Computed values

Within r²SCAN+rVV10, a free-standing (001) film of 6 cation layers cut from monoclinic (P21/c) HfO2 (with 2 HCl taken up on each face per 26 Å² cell) (remark: not checked against measurements; sensitive to the arrangement of H; the k-mesh can miss a band edge) is found to have an ionisation potential averaged over the two faces of 8.11 eV, a mean of the top- and bottom-surface EAs of 4.31 eV and a calculated E_g (counting any surface states) of 3.8 eV. the reaction Zr(Cp)* + H* → Zr* + CpH* on Si-terminated ZrSi2(021) (axes c < a < b) was studied in harmonic transition-state theory on RPBE//rev-vdW-DF2 (remark: only an estimate, as no saddle converged), where its log₁₀(k_1/s⁻¹), forward step, per site with θ = 1 for each adsorbed reactant, T = 200 °C equals -25.3, its log₁₀(k_1/s⁻¹), forward step, per site with θ = 1 for each adsorbed reactant, T = 300 °C equals -18.6, its log₁₀(k_1/s⁻¹), forward step, per site with θ = 1 for each adsorbed reactant, T = 400 °C equals -13.9 and its log10 k_b (s⁻¹ per site, unit coverages) at 300 °C equals 3.2. Within CCSD(T)//ωB97X-D3(BJ), gaseous SiMe2Et (name: ethyldimethylsilicon) is found to have an EA_ad of 0.97 eV. Substitutional H (H_{C}) in cubic diamond (C) (each chemical potential set to the energy per atom of the pure element) was studied in rev-vdW-DF2 with HSE06 band edges (remark: not checked against measurements), where its formation energy with the Fermi level at midgap equals 5.31 eV and its defect charge state q (E_F at midgap) equals -1 e. A C substitutional on O (C_{O}) in rhombohedral BaO3Ti was studied in r²SCAN with HSE06 band edges (remark: an unsure finite-size correction; the host's gap is unsure), where its (+4/+6) charge transition level above the VBM equals 2.29 eV and its (+4/+6) charge transition level below the CBM equals 1.67 eV. The vacancy-Ge pair (V_{Ga}–Ge_{Ga}) in GaN (lowest-energy structure taken separately for each charge) was studied in r2SCAN (remark: not checked against measurements), where its lowest diagonal component of the elastic dipole tensor in its principal axes, for charge state -1 and a Fermi level at the valence band edge (positive if it swells the crystal) equals -0.9 eV, its intermediate principal value of the elastic dipole tensor (positive = expansive) for charge state -1, Fermi level at the VBM equals 1.8 eV and its most positive principal value of the elastic dipole tensor for charge state -1, Fermi level pinned at the VBM (positive for an expansive defect) equals 1.8 eV. Within PBEsol, the Σ3 ATGB with boundary planes (441) and (225) and tilt axis [1-10] in cubic rock-salt MgO (remark: not checked against measurements) is found to have an interfacial work of separation of 3.62 J m⁻². the transition state of the gas-phase ligand exchange RhCl(CO)2 + SiH2Cl2 → RhH(CO)2 + SiHCl3 (singlet path, step 2 of 2) was studied in ωB97X-D3(BJ), where its Rh-Cl bond length (bond that breaks during the reaction) equals 2.45 Å, its Mayer bond order of the Rh–Cl bond broken in the reaction equals 0.45, its Si-H bond length (bond that breaks during the reaction) equals 3.55 Å, its Mayer bond order of the Si–H bond broken in the reaction equals 0.00, its distance between the Rh and H atoms that become bonded in the reaction equals 1.56 Å and its Mayer bond order of the Rh–H bond formed in the reaction equals 0.90. Within r²SCAN+rVV10, vacancy-compensated Sr-doped Pca2₁ ZrO2, Sr on 3.12% of cation sites and vacancies on 1.56% of O sites ((001) film, -2% biaxial strain, Zr31SrO63 SQS cell, homogeneous polarization switching via Pbcm with O crossing the cation planes) (remark: not checked against measurements) is found to have a ferroelectric switching energy barrier of 115.2 meV per formula unit, a ΔE between final and initial polarization states, E_final − E_initial, with dopants kept on their original sites of -0.1 meV per formula unit and a ½ΔP on switching, c-axis component of 62.6 μC/cm². Within harmonic transition-state theory on r²SCAN+rVV10//rev-vdW-DF2, the reaction WCl6* + Al* → WCl5* + AlCl* on W(110) (remark: the same calculation in rev-vdW-DF2 missed its lab check on barriers; the saddle is mainly another motion than the bond's breaking; further bonds break past the saddle) is found to have a log10 k_b (s⁻¹ per site, unit coverages) at 300 °C of -22.2. Within ωB97M-V//ωB97X-D3(BJ), the gas-phase dissociative ionization e⁻ + MoCl3(PMe3)2 → MoCl2(PMe3)2 + Cl⁺ + 2 e⁻ (remark: not checked against measurements; a ground state's spin is unsure) is found to have a thermochemical reaction threshold ΔE(0 K) of 16.58 eV. The reaction O-BCl2* + H2O → O-BCl(OH)* + HCl (co-reactant's ligand exchange; following O-H* + BCl3 → O-BCl2* + HCl; the grafted B is bonded to one O and one OH of the surface) on amorphous InGaZnO4 with 6.9 OH per nm² (1.16 nm² cell) was studied in r²SCAN+rVV10 (remark: one patch of a glass that a learned potential made), where its length of the newly formed B-O bond in the product equals 1.40 Å. Within rev-vdW-DF2, the elementary step cyclo[C(CHCH3)CHCHCHCH]* → cyclo[C(CCH3)CHCHCHCH]* + H* on the Al/Ni-terminated NiAl(110) surface is found to have a C–H distance in the transition state, breaking bond of 1.78 Å, a modulus of the imaginary harmonic frequency of the transition structure on a rigid slab of 735 cm-1, a net QTAIM charge on the adsorbate in the transition state of -1.50 e and a zero-point energy correction to the forward activation energy of -0.14 eV. Within PBE0-D3(BJ), gaseous [ZnCl2]2 is found to have a molecular dipole moment of 0.00 D, an energy of the highest-lying occupied molecular orbital of -8.93 eV, a calculated ε_LUMO − ε_HOMO of 7.01 eV, a ZPE of 14.7 kJ/mol, a S°_298 of 416 J/(mol K) and a strongest IR band position (harmonic) of 434 cm-1. the reaction cyclo[C(CHCH)CCCHCH]* → cyclo[C(CH)CCCHCH]* + CH* on Si-terminated NiSi2(111) was studied in rev-vdW-DF2 (remark: not checked against measurements), where its reaction energy with each species adsorbed separately equals 1.34 eV. Within r²SCAN ΔSCF on r²SCAN+rVV10 geometries, a surface Mo atom (bonded to O and 10 Mo, and to 2 C of the adsorbate; 0.9 Å below the adsorbate-free surface's top heavy atom) beside intact adsorbed CoCp(CO)2 on half-monolayer (2×1) phase of O in triply coordinated sites on Mo(110) (θ = 0.89 nm⁻²) (remark: its lab check passed, but had no case like this) is found to have an E_B(Mo 3d5/2) (E_F = 0, calibrated to one experimental line) of 228.35 eV, an E_B(Mo 3d5/2) − E_B(substrate Mo 3d5/2) of 0.46 eV, a Mo 3d5/2 initial-state shift vs. the substrate line of 0.59 eV and a final-state (screening) contribution to the Mo 3d5/2 binding energy shift from the substrate line of -0.13 eV.